Calculations on MgBe3Se4 in P-43m with DFT-PBEsol yield a volume per atom of 19 Å³ per atom.
Calculations on Fe2Cr3O12 in P21/c with DFT-HSE06 (remark: not the ground state) yield a volume per atom of 15 Å³ per atom.